Computed values

Q: What does rev-vdW-DF2//r2SCAN+rVV10 give for the reaction SiH2(NEt2)2 → SiH(NEt2)2* + H* (SiH2(NEt2)2 = bis(diethylamino)silane) at a full inhibitor layer of butanethiol (bound by BuSH → C4H9S* + ½ H2; 5.7 per nm²), less one molecule per cell, on bare Ru(0001) (1.57 nm² cell) (remark: not checked against measurements; an unconfirmed saddle)?
A: The transition-state energy (relative to the separated reactants) is 0.91 eV and the activation barrier (from the adsorbed state) is 1.50 eV.

Task: estimate the r2SCAN+rVV10 result for the reaction Hf(NMe2)4 → C8H23HfN4* + H* (by C-H scission; Hf(NMe2)4 = tetrakis(dimethylamido)hafnium) at a full inhibitor layer of isopropanol (bound by iPrOH → C3H7O* + ½ H2; 3.4 per nm²) on clean Cu(111) (slab cell with a surface area of 1.48 nm²) (remark: not checked against measurements).
Answer: transition-state energy (relative to the separated reactants) 0.58 eV, activation barrier (from the adsorbed state) 1.23 eV and reaction energy (from the separated reactants to the adsorbed products) 0.32 eV

Q: What does HSE06-D3(BJ)//r2SCAN+rVV10 give for the reaction O-H* + HfCl4 → O-HfCl3* + HCl at a full inhibitor layer of trimethoxy(propyl)silane (bound by Si(nPr)(OMe)3 + H* → SiC5H13O2* + CH4O; 2.0 per nm²), less one molecule per cell, on amorphous WO3 with an OH density of 4.1 nm⁻², as a model of native W oxide (slab cell with a surface area of 1.46 nm²) (remark: not checked against measurements; an unconfirmed saddle; one patch of a glass that a learned potential made)?
A: The transition-state energy (relative to the separated reactants) is -0.26 eV, the activation barrier (from the adsorbed state) is 1.35 eV and the shift of the transition-state energy by the inhibitor (inhibited less uninhibited surface, each at its best site) is 0.60 eV.

Task: estimate the optB88-vdW//r2SCAN+rVV10 result for the reaction O-H* + HfCp(NMe2)3 → O-Hf(C5H5)(NMe2)2* + HNMe2 (HfCp(NMe2)3 = (cyclopentadienyl)tris(dimethylamido)hafnium) at a full inhibitor layer of trimethoxy(phenyl)silane (bound by SiPh(OMe)3 + H* → SiC8H11O2* + CH4O; 2.5 per nm²), less one molecule per cell, on amorphous HfO2 surface bearing 6.7 OH groups per nm² (slab cell with a surface area of 1.19 nm²) (remark: not checked against measurements; a surface atom is drawn up, over an unknown barrier; an unconfirmed saddle; one patch of a glass that a learned potential made; the reference layer relaxed to a lower form; the top may be a constrained point on the way into the layer).
Answer: transition-state energy (relative to the separated reactants) -0.02 eV, activation barrier (from the adsorbed state) 1.37 eV and shift of the transition-state energy by the inhibitor (inhibited less uninhibited surface, each at its best site) 1.71 eV

Q: What does r2SCAN+rVV10 give for the reaction MoO2Cl2 → MoO2Cl* + Cl* at a full inhibitor layer of aniline (bound by aniline → C6H6N* + ½ H2; 3.9 per nm²), less one molecule per cell, on bare TaN(100) (cubic, distorted) (slab cell with a surface area of 1.54 nm²) (remark: not checked against measurements; from a constrained structure, not a true saddle; its electronic state is in doubt; the ideal slab's distortion is peculiar to this cell)?
A: The transition-state energy (relative to the separated reactants) is -5.21 eV, the activation barrier (from the adsorbed state) is 0.84 eV and the shift of the transition-state energy by the inhibitor (inhibited less uninhibited surface, each at its best site) is 0.72 eV.

Q: What does HSE06-D3(BJ)//r2SCAN+rVV10 give for the reaction Si2H6 → SiH2(SiH3)* + H* (with one of the surface's OH pulled off it and onto the Si, so that the unit has no bond to the surface) on amorphous Al2O3 with 7.2 OH per nm² (1.11 nm² cell) (remark: r2SCAN+rVV10 missed its lab check on barriers; a lower path may exist; one patch of a glass that a learned potential made; the saddle may be that of another motion; the slab has a lower form)?
A: The transition-state energy (relative to the separated reactants) is 0.68 eV.

Q: What does rev-vdW-DF2//r2SCAN+rVV10 give for the reaction Al(iBu)3 → C12H26Al* + H* (by C-H scission; Al(iBu)3 = triisobutylaluminium) at a full inhibitor layer of butanethiol (bound by BuSH → C4H9S* + ½ H2; 5.9 per nm²) on clean Mo(110) (slab cell with a surface area of 1.54 nm²) (remark: not checked against measurements; from a constrained structure, not a true saddle; the inhibitors move aside, over an unknown barrier)?
A: The transition-state energy (relative to the separated reactants) is 3.05 eV, the activation barrier (from the adsorbed state) is 3.68 eV and the shift of the transition-state energy by the inhibitor (inhibited less uninhibited surface, each at its best site) is 5.18 eV.

Q: What does optB88-vdW//r2SCAN+rVV10 give for the reaction Hf(NMe2)4 → Hf(NMe2)3* + NMe2* (Hf(NMe2)4 = tetrakis(dimethylamido)hafnium) at a full inhibitor layer of diethyl disulfide (bound by Et2S2 → 2 C2H5S*; 2.7 per nm²), less one molecule per cell, on bare W(110) (1.48 nm² cell) (remark: not checked against measurements; an unconfirmed saddle; the inhibitors move aside, over an unknown barrier; the reference layer relaxed to a lower form)?
A: The transition-state energy (relative to the separated reactants) is -0.41 eV, the activation barrier (from the adsorbed state) is 0.73 eV and the shift of the transition-state energy by the inhibitor (inhibited less uninhibited surface, each at its best site) is 2.56 eV.

Task: estimate the rev-vdW-DF2//r2SCAN+rVV10 result for the reaction [C2H5S]* + Ru(tmm)(CO)3 → [C2H5S]Ru(tmm)(CO)2* + CO (Ru(tmm)(CO)3 = tricarbonyl(trimethylenemethane)ruthenium) at a full inhibitor layer of diethyl sulfide (bound by Et2S → C2H5S* + C2H5*; 2.2 per nm²), less one molecule per cell, on bare TiN(100) (1.78 nm² cell) (remark: not checked against measurements; a spectator ligand has slipped on or left its metal; an unconfirmed saddle; the top may be a constrained point on the way into the layer).
Answer: transition-state energy (relative to the separated reactants) 0.67 eV and activation barrier (from the adsorbed state) 1.56 eV

Q: What does HSE06-D3(BJ)//r2SCAN+rVV10 give for the reaction Ru(tmm)(CO)3 → Ru(tmm)(CO)2* + CO (Ru(tmm)(CO)3 = tricarbonyl(trimethylenemethane)ruthenium) at a full inhibitor layer of (tert-butyl)(dimethylamino)dimethylsilane (bound by SiMe2(tBu)(NMe2) + H* → SiC6H15* + C2H7N; 0.7 per nm²) on model SiOCH: methylated a-SiO2, 2.8 Si-CH3 nm⁻², 1.4 OH nm⁻² (slab cell with a surface area of 1.45 nm²) (remark: not checked against measurements; a spectator ligand has slipped on or left its metal; from a constrained structure, not a true saddle; one patch of a glass that a learned potential made; the constraint may raise the top; the slab may have a lower form; the true top may be higher)?
A: The transition-state energy (relative to the separated reactants) is 1.77 eV, the activation barrier (from the adsorbed state) is 2.41 eV and the shift of the transition-state energy by the inhibitor (inhibited less uninhibited surface, each at its best site) is 0.62 eV.

Task: estimate the HSE06-D3(BJ)//r2SCAN+rVV10 result for the reaction N-H* + HfCp(NMe2)3 → N-Hf(C5H5)(NMe2)2* + HNMe2 (HfCp(NMe2)3 = (cyclopentadienyl)tris(dimethylamido)hafnium) on amorphous Si3N4 film surface with NH2 and NH site densities of 4.3 and 4.3 nm⁻², respectively (slab cell with a surface area of 1.16 nm²) (remark: r2SCAN+rVV10 missed its lab check on barriers; its edge-sharing tetrahedra may be unusually reactive; one patch of a glass that a learned potential made; the slab has a lower form).
Answer: transition-state energy (relative to the separated reactants) -0.60 eV

Task: estimate the r2SCAN+rVV10 result for the reaction HfCp(NMe2)3 → Hf(C5H5)(NMe2)2* + NMe2* (HfCp(NMe2)3 = (cyclopentadienyl)tris(dimethylamido)hafnium) on hydroxylated wurtzite ZnO(0001), with 5.6 bridging OH per nm² (1.08 nm² cell) (remark: this method missed its lab check on barriers; the polar slab has an unscreened field; the saddle may be that of another motion).
Answer: transition-state energy (relative to the separated reactants) -1.58 eV